Q: What does B2GP-PLYP-D3(BJ)//ωB97X-D3(BJ) give for gaseous Cr(C2H4)(CO)4 (name: tetracarbonyl(ethylene)chromium) (remark: not checked against measurements; spin-contaminated)?
A: The EA_vert is 0.78 eV, the adiabatic electron affinity (AEA) is 1.19 eV and the vertical electron detachment energy of the anion is 1.83 eV.

Task: estimate the rev-vdW-DF2 on r²SCAN+rVV10 geometries result for one Ar atom in La2Si2O7 in the amorphous state (lowest-energy site in one cell, centered 1.57 Å from the nearest atom of the pristine glass, shortest contact Ar–O 3.03 Å) (remark: not checked against measurements; a learned potential made the glass; bonds of the glass change).
Answer: solution energy E_sol (gas-phase reference, negative = bound) 0.67 eV

Task: estimate the PBEsol on rescaled r²SCAN geometries result for a free-standing 0.96 nm diameter [100] nanowire of OsAl (Pm-3m) (16 atoms per repeat, as Al8Os8, 300 K, current along the wire) (remark: not checked against measurements; partly reconstructed from the ideal cut).
Answer: Sharvin conductance 11.2 G₀, area-normalized ballistic conductance 1.21 ×10¹⁵ S/m², area-normalized ballistic conductance relative to bulk 0.960 and conductivity normalised by its bulk value at the same constant τ 0.539

Q: What does hybrid DFT (HSE06) give for yttrium at the aluminum position in ordered Ga0.5Al0.5Sb (P-4m2) (ordered alloy)?
A: The distance between Y and its nearest neighbor Sb in the 0 charge state is 2.91 Å and the Y dopant offset from the lattice site at q = 0 is 0.05 Å.

Task: estimate the r²SCAN with a full core hole result for an O atom (neighbours Zn at 1.98 Å (which has 4 O), In at 2.11 Å (5 O), Zn at 2.14 Å (4 O), In at 2.19 Å (5 O)) in amorphous InZnO_x (In/Zn = 2/1) (pristine, quenched model 8, 1 eV broadening, energies calibrated against the measured ZnO peak) (remark: not checked against measurements; a learned potential made the glass).
Answer: O K-edge absorption cross section at the 1st of 4 peaks 1.01 Mb, O K-edge absorption cross section at the 2nd of 4 peaks 0.89 Mb, O K-edge XANES peak cross-section (peak 3 of 4) 0.62 Mb and oxygen K-edge X-ray absorption cross section at peak 4 of 4 0.31 Mb

Task: estimate the optB88-vdW//rev-vdW-DF2 result for the reaction Ir(C2H4)2(Cp)* → Ir(cyclo[CCHCHCHCH])(C2H4)2* + H* on Ir(211) (remark: this method puts whole depositions too far uphill; an adsorbate's ring lies on the surface, and has nearly left its metal).
Answer: energy change of the surface reaction, each species adsorbed on its own -0.63 eV

Task: estimate the DD-PBE0 + transition-state theory with r²SCAN prefactors result for interstitial H in amorphous In2O3 (in cells of 150 atoms) (150-atom cell, configuration 6) (remark: a learned potential made the glass; the activation energy is too high, to judge by measurements on In-Ga-Zn oxides).
Answer: log10 of the defect diffusion coefficient in cm²/s for charge state +1 at 100 °C -20.7, log10 of the defect diffusion coefficient in cm²/s for charge state +1 at 200 °C -16.5, log10 of the defect diffusion coefficient in cm²/s for charge state +1 at 300 °C -13.7 and log10 of the defect diffusion coefficient in cm²/s for charge state +1 at 400 °C -11.8

Q: What does HSE06 ΔSCF on r²SCAN geometries give for an O atom (neighbours Ga at 1.85 Å (which has 4 O), In at 2.24 Å (5 O), In at 2.34 Å (5 O), In at 2.54 Å (6 O); 2.3 Å from the defect) at an O vacancy holding one H (charge +1; as H on metal; the missing O was bonded to 2 In and 2 Ga; nearest metals Ga at 1.8 Å, In at 2.2 Å, Ga at 2.3 Å, In at 2.4 Å and Ga at 3.4 Å) in amorphous In-Ga oxide (In:Ga = 2:1) (remark: not checked against measurements; a learned potential made the glass; the structure isn't a minimum in HSE06; without the cell's charged background, about 0.2 eV higher per unit of positive charge)?
A: The core-electron binding energy shift ΔCEBE of O 1s from the O mean in the defect-free film is 0.25 eV.

Task: estimate the r²SCAN on r²SCAN+rVV10 geometries result for a surface O atom (bonded to Si, and to W of the adsorbate; level with the adsorbate-free surface's top heavy atom) beside the adsorbed product of the step O-WF5* + N2H4 → O-WF4(NHNH2)* + HF (earlier: WF6 binds at O-H and loses F as HF) on (101)-oriented α-cristobalite SiO2 with a single-silanol surface concentration of 4.9 × 10¹⁴ cm⁻² (coverage 0.61 × 10¹⁴ cm⁻²) (remark: the product may have lower forms).
Answer: Bader effective charge of oxygen in the ground state -1.34 e and atoms-in-molecules (AIM) charge on O with the core vacancy present and its charge counted -0.81 e

Task: estimate the r²SCAN+rVV10 on rev-vdW-DF2 geometries result for an ordered monolayer of the phosphonic acid C11H23O3P (R-PO(OH)2 → RPO3H* + ½ H2, R = undec-10-enyl) on unmodified nickel (111) (Γ = 3.21 molecules nm⁻², 1/cell) (remark: not checked against measurements; uncertain by about 0.2 μB).
Answer: coating-induced spin moment change of the ferromagnetic slab 0.1 μB per molecule

Q: What does r²SCAN-D4//rev-vdW-DF2 give for solid Ba(C5Me5)2(C4H13N3) (C4H13N3 has SMILES NCCNCCN) (disordered molecular crystal modeled as ordered, space group C2/c, 4 formula units in the primitive cell) (remark: the same calculation in rev-vdW-DF2 missed its lab check on differences between like compounds)?
A: The molar enthalpy of sublimation at T = 298 K is 156.5 kJ/mol.

Task: estimate the ωB97M-V/SMD//B3LYP-D4 with no outer waters result for [Ge(H2PO4)(OH)(H2O)]⁰(aq) (trigonal pyramidal, singlet, ligand bound by 1 phosphoryl O, protonated at phosphoryl O ×2; ligand, in any protonation state: phosphate).
Answer: Wiberg bond order of the Ge–O bond to the ligand's phosphoryl group 0.60, WBI(Ge–OH) 0.75 and Ge–OH2 Wiberg bond index 0.38